Compound, Symmetry, Case, Method, Remark, E_surf [J m⁻²]
(112̄0)-oriented Cd₂SeTe surface, R3m, t_film = 4.5 Å, PBE, doubtful: it includes the strain energy of another functional's geometry, 0.16
(0 1 0)-oriented MnFe₃ surface, Cmmm, t_film = 5.9 Å, SevenNet-l3i5 (machine-learned potential), -, 2.20
InPb4Te5, I4/mmm, "(110) surface, 12.8 Å film", r2SCAN, doubtful: it includes the strain energy of another functional's geometry, 0.19
(0 1 0)-oriented TiTaSiGe surface, Cm, t_film = 3.6 Å, optB86b-vdW, doubtful: it includes the strain energy of another functional's geometry, 1.98
(0 1 0)-oriented HfZr₂CN₂ surface, Imm2, t_film = 6.9 Å, PBEsol, -, 1.71
HgZnSeTe, P3m1, "(11-20) surface, 12.9 Å film", PBEsol, -, 0.22
half-Heusler LiCdAs, F-43m, "(110) surface, 6.7 Å film", PBE, -, 0.49
(1 1 1)-oriented B32 LiCd surface, -, t_film = 7.6 Å, rSCAN, doubtful: it includes the strain energy of another functional's geometry, 1.14
(112̄0)-oriented WC-type ZrS surface, -, t_film = 8.6 Å, PW91, doubtful: it includes the strain energy of another functional's geometry, 1.78
(0 1 0)-oriented In₂AlPAs₂ surface, Imm2, t_film = 18.7 Å, BLYP, doubtful: it includes the strain energy of another functional's geometry, 0.36
Li2AgSn, Fm-3m, "(110) surface, 8.9 Å film", rSCAN, doubtful: it includes the strain energy of another functional's geometry, 0.46
(1 1 0)-oriented delta-TiH₂ surface, -, t_film = 4.7 Å, PBE, -, 1.58
(112̄0)-oriented TiTaSi₂ surface, P6̄m2, t_film = 8.7 Å, MS2, doubtful: it includes the strain energy of another functional's geometry, 2.15
(101̄0)-oriented ZrN surface, P6₃/mmc, t_film = 11.0 Å, WC, -, 2.51
(1 0 0)-oriented D023 HfAl₃ surface, -, t_film = 5.9 Å, r2SCAN, doubtful: it includes the strain energy of another functional's geometry, 1.85
(0 1 0)-oriented InGaSb₂ surface, Cm, t_film = 8.6 Å, LDA, doubtful: it includes the strain energy of another functional's geometry, 0.56